V2WBr12 (C2/m) was studied in r²SCAN+U+rVV10, where its on-site magnetic moment m_V equals 1.86 Bohr magnetons.

Within r²SCAN+rVV10, TlPb2Br5 (I4/mcm) is found to have an energy separation ΔE to the next valence band of 0.01 eV.

Ca2Ag3USe6 (C2/m) was studied in r²SCAN+rVV10, where its formation energy equals -1.2 eV atom⁻¹.

La3Pt2B2N3 (I4/mmm) was studied in r²SCAN, where its 2p orbital population per B atom (occupied states) equals 2.1, its normalized first moment of the occupied B 2p projected density of states about E_F equals -5.27 eV, its 2p orbital population per N atom (occupied states) equals 4.0 and its normalized first moment of the occupied N 2p projected density of states about E_F equals -3.52 eV.

Within r²SCAN, Pd2CuAs (Fm-3m) is found to have a 4d orbital population per Pd atom (occupied states) of 9.3, a normalized first moment of the occupied Pd 4d projected density of states about E_F of -3.23 eV, a 3d orbital population per Cu atom (occupied states) of 9.8, a normalized first moment of the occupied Cu 3d projected density of states about E_F of -2.52 eV, a 4s orbital population per As atom (occupied states) of 1.7 and a normalized first moment of the occupied As 4s projected density of states about E_F of -11.45 eV.

V2Co3Al (Cmmm) was studied in r²SCAN, where its 44 component of the elastic stiffness tensor in Voigt notation equals 127 GPa, its 55 component of the elastic stiffness tensor in Voigt notation equals 128 GPa and its 66 component of the elastic stiffness tensor in Voigt notation equals 89.2 GPa.

Sr2Cu2Sn (C2/c) was studied in r²SCAN, where its unscreened free-carrier plasma energy ħω_p equals 1.75 eV, its minimum Drude plasma frequency over polarization directions equals 1.28 eV, its lowest plasmon frequency equals 11.04 eV, its −ε_1/ε_2 at 633 nm equals 0.33, its α_s (opaque sample) equals 43 % and its daylight transmission at 10 nm thickness equals 32 %.

Within r²SCAN, NaAu(IO3)4 (P21/c) is found to have a principal EFG component V_zz at the Na site of 0.67 ×10²¹ V/m², an EFG asymmetry parameter η at the Na site of 0.98, a modulus of the sodium nuclear quadrupole coupling e²Qq/h of 1.68 MHz and a highest-frequency Na NQR line of 0.964 MHz.

Au2SnSb (Pmmm) was studied in r²SCAN, where its D(E_F) with spin-orbit interaction equals 0.45 per eV per atom.

MgMn3Rh4 (Pmmm) was studied in r²SCAN, where its intraband plasma frequency equals 4.15 eV, its Fermi velocity v_F (rms) equals 3.50 ×10⁵ m/s, its resistivity–mean free path product (ρλ) equals 12.5 ×10⁻¹⁶ Ω m², its minimum plasma frequency equals 1.49 eV, its ħω_p (max) equals 5.71 eV and its ρλ along the most favorable axis equals 7.21 ×10⁻¹⁶ Ω m².

Within r²SCAN, Pd6PtAu3 (Pbam) is found to have an average volume per atom of 16 Å³ per atom.

C14H12N2O2 (P21/c) was studied in r²SCAN+rVV10, where its formation energy equals -0.1 eV atom⁻¹.

La12ZrIn3 (P4/mmm) was studied in r²SCAN, where its formation energy equals -0.2 eV atom⁻¹.

Within r²SCAN, ZrMnAs2 (P4/nmm) is found to have an interband ε_2 at 3 eV of 16 and an interband ε_2 at 5 eV of 11.

LaMgFeAl2 (P4/mmm) was studied in r²SCAN, where its total magnetic moment per atom equals 0.0 μB per atom.

Within HSE, Ir2Si (Pnma) is found to have a calculated band-gap energy of 0.0 eV.